Simulation summary

| Crystal | Space group | Case | Method | Remark | Result |
|---|---|---|---|---|---|
| orthorhombic MgGeN2 | - | hole self-trapping | r2SCAN meta-GGA | - | trapping energy 0.04 eV; level above valence band 0.59 eV; distortion energy 0.55 eV |
| monoclinic Na2BeSiO4 | P21/c | hole self-trapping | r2SCAN meta-GGA | - | trapping energy 1.04 eV; level above valence band 2.43 eV; distortion energy 1.39 eV; hopping barrier 0.35 eV |
| tetragonal As2O5 | P41212 | electron self-trapping | r2SCAN meta-GGA | no self-trapped carrier was found | trapping energy 0.00 eV |
| H-LaBO3 | P21/m | hole self-trapping | r2SCAN meta-GGA | - | trapping energy 0.56 eV; level above valence band 1.82 eV; distortion energy 1.26 eV |